DFT results

Formula & Space group & Case & Functional & Result \\
\hline
TiRh2Co & C2/m & - & DFT-PBEsol & bulk modulus B 248 GPa \\
HfTa2Al2 & P4/mbm & (101) surface, 10.8 Å film & hybrid DFT (HSE06) & workfunction 3.88 eV \\
Sr$_3$PbTe$_4$ & P4/mmm & (110) surface plane, film thickness 13.1 Å & DFT (r2SCAN) & surface energy 0.29 J/m2 \\
Y$_6$RhZn$_5$ & C2/m & Au-on-Zn substitution (next to 8 Y and 6 Zn), 1/15 substitution & DFT (r2SCAN) & N(E) within ~0.4 eV of E$_F$ 0.599 states/eV per atom \\
Li$_8$Pb$_3$ & C2/m & Ge-on-Pb substitution (14-fold site), 1/9 substitution & OFR2 & N(E) within ~0.4 eV of E$_F$ 0.235 states/eV per atom \\
AlRh$_7$Ni$_6$Ag$_2$ & I-42m & - & MACE-MPA-0 (machine-learned potential) & bulk modulus B 189 GPa \\
TaNbO$_5$ & P2$_1$/m & - & DFT (r2SCAN) & shortest interatomic distance 1.788 Å \\
Mg$_3$Cd$_3$Zn$_2$S$_8$ & P-4 & Be-on-Mg substitution (site 1 of 2), 1/6 substitution & hybrid DFT (HSE06) & calculated largest gap near E$_F$ 3.185 eV; calculated E$_{LUMO}$ − E$_{HOMO}$ 3.185 eV \\